We ran TASK on an In dangling bond (backed by two P and one O) with Si in place of the In near the interface of Al2O3 on In-terminated InP(001) (0.4 Å into the InP from interface 1, the upper cation-terminated (001) face of InP against Al2O3) (remark: one site in one model; one charge is only metastable; the defect moves or rebonds away from this site; a nearby site is lower; a lower state of another sort isn't counted; the same calculation in HSE06 missed its lab check) and found that its ε(0/-2) − E$_{VBM}$, InP is 2.33 eV and its ε(-1/-2) − E$_{VBM}$, InP is 1.95 eV.